Calculated properties

GaBNSb (R3m), neutral Sb vacancy, 28-atom cell by DFT-LDA (remark: doubtful: the average over energy may be far from the value at the Fermi level itself, and can even change the other way) => density of states within about 0.4 eV of the Fermi energy 0.129 states/eV per atom
monoclinic zinc monosulfide (Cm, No. 8) by GGA-PBE => a 6.667 Å, lattice parameter b 3.849 Å, c-axis lattice parameter 19.02 Å
orthorhombic titanium monosilicide (Cmmm, No. 65), neutral Ti-on-Si antisite, 32-atom cell by GGA-PBEsol => mean outward NN displacement Δr around the defect 0.003 Å, largest atomic shift in the host crystal 0.080 Å
trigonal InBP<sub>2</sub> (P3m1, No. 156), (11-20) slab, 7.3 Å film by GGA-PBE => surface formation energy 0.00 J m⁻²
hexagonal HfMoN<sub>2</sub> (P-6m2, No. 187), (11-20) slab, 8.9 Å film by GGA-PBEsol => ⟨d<sub>NN</sub>⟩ 2.095 Å, slab thickness between the outermost nuclei 7.521 Å, minimum atomic pair distance r<sub>min</sub> 2.024 Å
PtNi7 (C2/m) by GGA-PBEsol => density of states within about 0.4 eV of the Fermi energy 1.495 states/eV per atom, spin polarization near the Fermi level -60.01 %, highest spin moment of any atom 0.733 Bohr magnetons
Mg2SnSiN4 (I-4) by PET-OMAD-S (machine-learned potential) => cell volume per atom 12.2 Å³ per atom
orthorhombic Ga<sub>2</sub>PAs (Pmn2<sub>1</sub>, No. 31) by GGA-PBE => cell volume per atom 22.6 Å³ per atom
orthorhombic GaAlAs<sub>2</sub> (Pmn2<sub>1</sub>, No. 31), (100) slab, 12.2 Å film by DFT-LDA => EA 4.39 eV
cubic LiNi<sub>2</sub>Sn (Fm-3m, No. 225), (110) slab, 4.2 Å film by GGA-PBE => surface formation energy 0.86 J m⁻²
SnSb2S2Te2 (R3m) by rev-vdW-DF2 => calculated bandgap energy 0.00 eV
TiAl2 (Cmcm), (001) surface, 9.4 Å film by r2SCAN meta-GGA => workfunction 4.25 eV
monoclinic SbVSe<sub>4</sub> (P2/m, No. 10) by PBE+D3(BJ) => cell volume per atom 22.5 Å³ per atom
TiCo (Pm-3m) by r2SCAN meta-GGA => avg. Fermi velocity v<sub>F</sub> 4.221 10⁵ m/s, spin polarization near the Fermi level 66.95 %
orthorhombic W<sub>2</sub>S<sub>3</sub>Te (Pmn2<sub>1</sub>, No. 31) by DFT-LDA (remark: doubtful) => electron effective mass 0.54 m₀
tetragonal AuIn (P4/mmm, No. 123) by GGA-PBE => density of states within about 0.2 eV of the Fermi energy 0.310 states/eV per atom, avg. Fermi velocity v<sub>F</sub> 11.60 10⁵ m/s